DFT results

| Formula | Case | Functional | Remark | Core-level Ru 3d5/2 binding energy (from the Fermi level, calibrated to one measured line) [eV] | Core-level Ru 3d5/2 binding-energy shift (relative to the substrate's own line) [eV] |
|---|---|---|---|---|---|
| clean Ru(0001) surface | surface Ru atom (bonded to H and 9 Ru, and to N of the adsorbate; 0.1 Å above the adsorbate-free surface's top heavy atom) beside the adsorbed product of the step NH3 → NH2* + H* (NH3 dissociates at a bond to H), coverage = 0.99/nm2 | PBEsol ΔSCF on r²SCAN+rVV10 geometries | the product may have lower forms | 279.89 | -0.10 |